At the DFT (PBEsol) level, CaHgPH (P6$_3$mc) shows a harmonic mean of the directional hole effective masses of 0.388 m_0. According to r2SCAN meta-GGA, SbGaO$_2$Se (P4mm) (ε$_{biax}$ = +1.5% in the (001) plane) has an energy at which optical absorption first reaches 10 per micrometre of 2.511 eV, a reflectivity R(λ = 589 nm) of 30.54 %, a real part of the complex refractive index at 589 nm of 3.463, an optical constant k at λ = 589 nm of 0.158, a real part of the complex refractive index at 193 nm of 1.788 and an optical constant k at λ = 193 nm of 1.864.